Q: What does HSE06 give for an In atom (bonded to 5 O at 2.06 to 2.25 Å; 2.7 Å from the defect's centre; 0.3 Å into the amorphous InGaZnO4 from the interface) at an O vacancy with added H (charge +3; 0.4 Å into the amorphous InGaZnO4 from the interface) in a stack of amorphous SiO2 on amorphous InGaZnO4 (model 2) (remark: one small model of the interface; includes a wider rearrangement of the stack; atoms move off their sites; the passivant doesn't stay bonded at the defect)?
A: The IAO-derived net atomic charge q(In) in the ground state is 1.25 e.

Q: What does HSE06 give for an In atom (bonded to 6 O at 2.13 to 2.31 Å; 6.2 Å into the amorphous InGaZn4O7 from the interface) in a stack of all-amorphous Al₂O₃-on-InGaZn₄O₇ stack (remark: one small model of the interface)?
A: The IAO-derived net atomic charge q(In) in the ground state is 1.06 e.

Task: estimate the HSE06 result for an In atom (bonded to 5 O at 2.06 to 2.38 Å; 2.5 Å from the defect's centre; 0.9 Å into the bixbyite In2O3 from the interface) at an O vacancy (charge +2; 1.2 Å into the amorphous Al2O3 from the interface) in a stack of amorphous-Al₂O₃/bixbyite-In₂O₃(001) stack (remark: one small model of the interface).
Answer: IAO-derived net atomic charge q(In) in the ground state 1.28 e

Task: estimate the HSE06 result for an In atom (bonded to 4 P at 2.54 to 2.55 Å; 6.5 Å into the InP from the interface) in a stack of HfO₂ film on the In-terminated InP(001) substrate (remark: one small model of the interface).
Answer: IAO-derived net atomic charge q(In) in the ground state 0.32 e